- TlKI₂ (110) (space group P4/mmm, tetragonal), 6.1 Å thick layer: GGA-PBE mean NN distance 3.497 Å, height difference between the highest and lowest nuclei in the film 3.059 Å, separation of the closest pair of atoms 3.448 Å
- Al₆Cu₂AgCo (112̄0) (space group P3m1, trigonal), 6.2 Å thick layer: GGA-PBEsol mean NN distance 2.435 Å, height difference between the highest and lowest nuclei in the film 4.531 Å, separation of the closest pair of atoms 2.324 Å
- CuNi (110) (space group Pm3̄m, cubic), 7.9 Å thick layer: GGA-PBEsol mean NN distance 2.410 Å, height difference between the highest and lowest nuclei in the film 6.333 Å, separation of the closest pair of atoms 2.406 Å
- Ge2SiC (space group Pmn21), (100) surface, 6.2 Å film: GGA-PBEsol mean NN distance 2.019 Å, height difference between the highest and lowest nuclei in the film 4.545 Å, separation of the closest pair of atoms 1.772 Å
- SnIn (010) (space group C2/m, monoclinic), 6.6 Å thick layer: GGA-PBEsol mean NN distance 3.091 Å, height difference between the highest and lowest nuclei in the film 4.531 Å, separation of the closest pair of atoms 3.042 Å
- stannous sulfate (space group Pnma, orthorhombic), nanosheet, 2 monolayers: rev-vdW-DF2 mean NN distance 1.610 Å, thickness d from the bottommost to the topmost atom 9.585 Å, mean layer spacing 4.306 Å
- Cd₂PI (112̄0) (space group R3m, rhombohedral), 6.5 Å thick layer: GGA-PBEsol mean NN distance 2.545 Å, height difference between the highest and lowest nuclei in the film 4.849 Å, separation of the closest pair of atoms 2.423 Å
- CoAl6, (001) film, about 13 Å thick, with Cu for the outermost Al: GGA-PBE mean NN distance 2.488 Å, thickness d from the bottommost to the topmost atom 11.81 Å, nearest-neighbour distance from a substitution site to the rest of the slab 2.469 Å
- Si₄H, nanosheet, bromine replacing the outermost hydrogen: GGA-PBEsol mean NN distance 2.301 Å, thickness d from the bottommost to the topmost atom 14.72 Å, nearest-neighbour distance from a substitution site to the rest of the slab 2.232 Å
- Co₂Ru, slab model of the (100) surface, ~9 Å thick ({10-12} of the parent hexagonal lattice), outermost Co replaced by Al: GGA-PBEsol mean NN distance 2.435 Å, thickness d from the bottommost to the topmost atom 7.708 Å, nearest-neighbour distance from a substitution site to the rest of the slab 2.402 Å
- NbScC₂ (112̄0) (space group R3̄m, rhombohedral), 7.9 Å thick layer: GGA-PBEsol mean NN distance 2.155 Å, height difference between the highest and lowest nuclei in the film 6.315 Å, separation of the closest pair of atoms 2.057 Å
- ordered Ba₀.₅Sr₀.₅PtSb₃ (110) (space group Amm2, orthorhombic), 5.3 Å thick layer: GGA-PBE mean NN distance 2.800 Å, height difference between the highest and lowest nuclei in the film 3.795 Å, separation of the closest pair of atoms 2.607 Å
- Ta₃Ge₂Si₄ (001) (space group C2, monoclinic), 20.0 Å thick layer: GGA-PBE mean NN distance 2.602 Å, height difference between the highest and lowest nuclei in the film 18.36 Å, separation of the closest pair of atoms 2.520 Å
- wurtzite magnesium selenide (112̄0) (space group P6₃mc, hexagonal), 10.5 Å thick layer: r²SCAN mean NN distance 2.524 Å, height difference between the highest and lowest nuclei in the film 8.690 Å, separation of the closest pair of atoms 2.481 Å
- BiGaMg₄ (112̄0) (space group R3̄m, rhombohedral), 9.3 Å thick layer: GGA-PBEsol mean NN distance 2.728 Å, height difference between the highest and lowest nuclei in the film 7.631 Å, separation of the closest pair of atoms 2.604 Å
- zinc blende mercury selenide (110) (space group F4̄3m, cubic), 4.4 Å thick layer: GGA-PBE mean NN distance 2.616 Å, height difference between the highest and lowest nuclei in the film 2.627 Å, separation of the closest pair of atoms 2.616 Å
- 1T-tin disulfide, nanosheet, 4 monolayers: PBE+D3(BJ) mean NN distance 2.585 Å, thickness d from the bottommost to the topmost atom 20.42 Å, mean layer spacing 5.817 Å
- ScAlO3 perovskite (space group Pnma), (001) surface, 4.9 Å film: GGA-PBEsol mean NN distance 1.881 Å, height difference between the highest and lowest nuclei in the film 4.021 Å, separation of the closest pair of atoms 1.825 Å
- Al₂YN₃ (110) (space group Cmc2₁, orthorhombic), 5.0 Å thick layer: GGA-PBEsol mean NN distance 1.898 Å, height difference between the highest and lowest nuclei in the film 3.826 Å, separation of the closest pair of atoms 1.832 Å
- ordered In₀.₅Ga₀.₅As₀.₅Sb₀.₅ (112̄0) (space group R3m, rhombohedral), 8.5 Å thick layer: LDA mean NN distance 2.538 Å, height difference between the highest and lowest nuclei in the film 7.577 Å, separation of the closest pair of atoms 2.438 Å
- β-germanium nitride (0001) (space group P6₃/m, hexagonal), 4.6 Å thick layer: GGA-PBEsol mean NN distance 1.804 Å, height difference between the highest and lowest nuclei in the film 3.887 Å, separation of the closest pair of atoms 1.750 Å
- InAgAu (112̄0) (space group R3m, rhombohedral), 4.7 Å thick layer: GGA-PBEsol mean NN distance 2.743 Å, height difference between the highest and lowest nuclei in the film 3.799 Å, separation of the closest pair of atoms 2.701 Å
- ordered Ge₀.₅Si₀.₅O₂ (001) (space group P2₁, monoclinic), 21.1 Å thick layer: GGA-PBEsol mean NN distance 1.653 Å, height difference between the highest and lowest nuclei in the film 20.74 Å, separation of the closest pair of atoms 1.619 Å
- CoCr (110) (space group P4/mmm, tetragonal), 6.9 Å thick layer: GGA-PBEsol (remark: doubtful) mean NN distance 2.355 Å, height difference between the highest and lowest nuclei in the film 5.038 Å, separation of the closest pair of atoms 2.334 Å
- NbHfO₄ (001) (space group P2₁/c, monoclinic), 10.6 Å thick layer: GGA-PBE mean NN distance 1.969 Å, height difference between the highest and lowest nuclei in the film 9.435 Å, separation of the closest pair of atoms 1.872 Å
- Cu₅Au, slab model of the (001) surface, ~13 Å thick ({111} of the parent cubic lattice), outermost Cu replaced by Mg: GGA-PBE mean NN distance 2.603 Å, thickness d from the bottommost to the topmost atom 13.46 Å, nearest-neighbour distance from a substitution site to the rest of the slab 2.702 Å
- SnGe₂N₄ (010) (space group P2₁/m, monoclinic), 8.1 Å thick layer: GGA-PBE mean NN distance 1.864 Å, height difference between the highest and lowest nuclei in the film 7.111 Å, separation of the closest pair of atoms 1.759 Å
- titanium monosulfide (112̄0) (space group P6̄m2, hexagonal), 8.1 Å thick layer: GGA-PBEsol mean NN distance 2.402 Å, height difference between the highest and lowest nuclei in the film 6.745 Å, separation of the closest pair of atoms 2.377 Å
- ZrSi2-type hafnium digermanide (001), 9.4 Å thick layer: GGA-PBEsol mean NN distance 2.639 Å, height difference between the highest and lowest nuclei in the film 7.775 Å, separation of the closest pair of atoms 2.529 Å
- TiZrHfN₃ (010) (space group Imm2, orthorhombic), 8.9 Å thick layer: GGA-PBEsol mean NN distance 2.127 Å, height difference between the highest and lowest nuclei in the film 6.780 Å, separation of the closest pair of atoms 2.038 Å
- vanadium disilicide, slab model of the (0001) surface, thickness ≈ 8 Å, Nb substituted for the outermost V: GGA-PBEsol mean NN distance 2.498 Å, thickness d from the bottommost to the topmost atom 6.461 Å, nearest-neighbour distance from a substitution site to the rest of the slab 2.541 Å
- iron (110) (space group Fm3̄m, cubic), 10.8 Å thick layer: GGA-PBEsol (remark: doubtful) mean NN distance 2.329 Å, height difference between the highest and lowest nuclei in the film 9.369 Å, separation of the closest pair of atoms 2.281 Å